Q: What does r²SCAN give for MgHg2SSe2 [Cmc21]?
A: The formation enthalpy is -0.67 eV atom⁻¹.

Task: estimate the r²SCAN result for AuIn4AlTe8 [P-42m].
Answer: mass density 5.769 g/cm^3, avg. NN distance r_NN 2.724 angstrom, a-axis lattice constant 6.272 angstrom, c-axis lattice parameter 12.47 angstrom and average distance from the Au site to its 4 nearest neighbors 2.750 angstrom

Q: What does HSE06 give for Cd2ScPd2 [C2/m]?
A: The softest optical mode frequency at q = 0 (negative if unstable) is 66.25 cm^-1.

Task: estimate the PET-MAD-S 1.6+D3(BJ) (machine-learned potential) result for Hf2SSe3 [C2/m].
Answer: shear modulus (VRH average) 22.95 GPa, Young's modulus (Voigt–Reuss–Hill average) 56.11 GPa and ν (Hill average) 0.222

Q: What does r2SCAN+D3(BJ)+SOC give for PdInSn [P4_2/mmc]?
A: The calculated energy gap is 0.00 eV.

Task: estimate the DD-RSH-CAM result for RbKLi2Se2 [P4mm] (-3% equibiaxial strain in (110)).
Answer: calculated energy gap 4.52 eV

Task: estimate the PET-OMat-S (machine-learned potential) result for Ti4WIr3 [I4/mmm].
Answer: shear modulus (VRH average) 87.70 GPa, Young's modulus (Voigt–Reuss–Hill average) 231.3 GPa, elastic stiffness constant C11 340.8 GPa, elastic stiffness constant C12 140.2 GPa, elastic stiffness constant C13 152.9 GPa and elastic stiffness constant C33 343.7 GPa

Q: What does PBEsol give for Cs4Pt2S2TeSe [Cm] (remark: without LO-TO splitting)?
A: The highest optical phonon frequency at Γ is 310 cm^-1.

Q: What does r²SCAN give for Al3AsSb2 [P-4m2]?
A: The softest optical mode frequency at q = 0 (negative if unstable) is 51.98 cm^-1, the average lattice thermal conductivity at room temperature is 37.98 W m-1 K-1, the lattice thermal conductivity perpendicular to the c axis at room temperature is 43.37 W m-1 K-1, the c-axis lattice thermal conductivity at room temperature is 27.19 W m-1 K-1 and the directionally averaged lattice thermal conductivity at room temperature without isotope scattering is 39.08 W m-1 K-1.

Task: estimate the WC result for LaPtGe3 [I4mm] (remark: doubtful: it includes the strain energy of another functional's geometry).
Answer: formation enthalpy -0.80 eV atom⁻¹

Q: What does SCAN+rVV10 give for CsCaCO3F [P-6m2]?
A: The formation enthalpy is -2.64 eV atom⁻¹.

Task: estimate the GAM result for Cu2Ga2Al [P-3m1].
Answer: average volume per atom 15.6 Å^3/atom

Task: estimate the HSE06 result for TiNiSi2 [P4/nmm].
Answer: average volume per atom 13.1 Å^3/atom

Q: What does r²SCAN give for TiZn5 [Cmmm]?
A: The DOS near E_F (about ±0.2 eV) is 0.432 states/eV per atom.

Task: estimate the LDA result for Zn2STe [P3m1] (uniaxial strain ε = -1.5% along [0001]).
Answer: E_strained − E_unstrained 1.699 meV/atom and σ (uniaxial, tension positive) -1.553 GPa

Task: estimate the HSE06 result for YSc3Al4Si4 [Cm].
Answer: DOS near E_F (about ±0.4 eV) 0.260 states/eV per atom

Q: What does HLE17 give for Sn3SiGe4 [R3m]?
A: The DOS near E_F (about ±0.2 eV) is 0.116 states/eV per atom.

Q: What does r²SCAN give for Y2SnSe4 [C2/m]?
A: The static dielectric constant κ is 40.7.

Q: What does PBEsol give for RbAg3Se2 [P-3m1]?
A: The CBM effective mass is 0.34 m0.

Task: estimate the PBEsol result for Ba2MgInAu4Zn4 [C2/m].
Answer: DOS near E_F (about ±0.4 eV) 0.434 states/eV per atom

Q: What does PBEsol give for RbNa4AuP2 [R-3m] (remark: without LO-TO splitting)?
A: The highest optical phonon frequency at Γ is 311 cm^-1.

Task: estimate the PBEsol result for Mg2HgZnTe4 [R3m] (remark: doubtful).
Answer: average lattice thermal conductivity at room temperature 2.112 W m-1 K-1, c-axis lattice thermal conductivity at room temperature 1.076 W m-1 K-1 and directionally averaged lattice thermal conductivity at room temperature without isotope scattering 2.145 W m-1 K-1

Q: What does PET-OMat-S (machine-learned potential) give for KLiTlSb [R3m] (remark: without LO-TO splitting)?
A: The highest optical phonon frequency at Γ is 316 cm^-1.

Q: What does mBEEF give for BeCd3SeTe3 [Amm2]?
A: The CBM effective mass is 0.13 m0.